Simulation summary

the aqueous cleavage of the Si-O bond of Si(OH)3-OSiH3 (a cluster model of SiO2) by HO2⁻ (keeping its O-O bond), 3 further explicit waters, etchant at 1 mol/L, associative path by ωB97M-V/SMD//B3LYP-D4 (remark: this method missed its lab check) → contribution of the gas-phase electronic energy to Δ‡G at T = 25 °C 44.4 kJ/mol, implicit solvation contribution to the free energy barrier at 25 °C 14.4 kJ/mol, ΔZPE term of the free-energy barrier ΔG‡ at 25 °C 0.7 kJ/mol, thermal enthalpy contribution to ΔG‡ at 25 °C -4.4 kJ/mol, -TΔS term in the Gibbs free energy barrier at 25 °C 10.9 kJ/mol
the aqueous cleavage of the In-O bond of In(OH)2(H2O)-OSi(OH)3 (a cluster model of a silicate of In) by water, 3 further explicit waters, in pure water, hydrolysis by ωB97M-V/SMD//B3LYP-D4 (remark: this method missed its lab check; the metal has fewer neighbors than in many solids, so may react far more easily than its film; the metal may hold too few waters; ωB97M-V's barriers on metals are below measured ones; forms with a further bridge, which can be much lower, were left out) → contribution of the gas-phase electronic energy to Δ‡G at T = 25 °C 38.6 kJ/mol, implicit solvation contribution to the free energy barrier at 25 °C -9.0 kJ/mol, ΔZPE term of the free-energy barrier ΔG‡ at 25 °C -2.8 kJ/mol, thermal enthalpy contribution to ΔG‡ at 25 °C -1.9 kJ/mol, -TΔS term in the Gibbs free energy barrier at 25 °C 3.8 kJ/mol